PBEsol predicts that the (10-10)-oriented 180° domain wall in MgTe with the wurtzite structure (zigzag IDB*, -3% biaxial strain in the c-plane) (remark: not checked against measurements) has an areal energy density of the domain wall of 81.1 mJ/m², a domain-wall motion barrier per unit wall area of 196.2 mJ/m² and a change in polarization across the domain wall of 95.7 μC/cm².